Simulation summary

ScFe6Ga6 (Immm) (u: 5.6, double counting: fixed, bands: pbesol, kelvin: 600) was studied in PBEsol+DMFT at 600 K with U = 5.6 eV and a fixed double counting, where its relative DMFT spectral weight of the magnetic ions at the poorer gap edge (taken as 0 for no gap or a gap set by a wide band) equals 0.00 %.

HfMn2 (P63/mmc) was studied in PBEsol+DMFT at 600 K with a fixed double counting, where its relative DMFT spectral weight of the magnetic ions at the poorer gap edge (taken as 0 for no gap or a gap set by a wide band) equals 0.00 % and its site-averaged persistent magnetic moment μ_Mn in DMFT equals 1.41 Bohr magnetons.

Within r2SCAN+DMFT at 600 K with a fixed double counting, CaCoRu2B2 (Cmmm) (double counting: fixed, kelvin: 600) is found to have a relative DMFT spectral weight of the magnetic ions at the poorer gap edge (taken as 0 for no gap or a gap set by a wide band) of 0.00 %.

Ti6Ga2N (P-3m1) (double counting: fixed, bands: r2scan, kelvin: 600) was studied in r2SCAN+DMFT at 600 K with a fixed double counting, where its relative DMFT spectral weight of the magnetic ions at the poorer gap edge (taken as 0 for no gap or a gap set by a wide band) equals 0.00 %.